1. CH$_{3}$C(CH$_{3}$)NH on Co/Si-terminated CoSi(100): rev-vdW-DF2 (remark: this method missed its lab check) E$_{ads}$ (negative if bound) -1.74 eV, ΔE$_{f}$ (vs. CH$_{4}$(g), NH$_{3}$(g), H$_{2}$(g)) 1.38 eV
2. AlH$_{2}$I on Al/Co-terminated CoAl(110): RPBE//rev-vdW-DF2 (remark: the same calculation in rev-vdW-DF2 missed its lab check; some starts fell apart, so it may be short-lived) E$_{ads}$ (negative if bound) -2.99 eV, formation energy w.r.t. Al(s) + HI(g) + H$_{2}$(g) -3.10 eV
3. AlCl3 on (111)-oriented diamond with a single hydrogen atom bonded to every surface carbon, associative (non-dissociative) adsorption at 1.14 nm⁻²: CCSD(T)-corrected RPA+rSE//r2SCAN+rVV10 (remark: not checked against measurements; counts from the monomer, though the vapour can be largely dimers) adsorption energy E$_{ads}$ (negative = exothermic) -0.38 eV
4. cyclo[C(CH$_{3}$)CH$_{2}$CH$_{2}$CH$_{2}$CH] adsorbate on the Si-terminated PtSi(011) facet (axes b < a < c): rev-vdW-DF2 (remark: this method missed its lab check) E$_{ads}$ (negative if bound) -1.78 eV, formation energy relative to CH$_{4}$(g) and H$_{2}$(g) 3.46 eV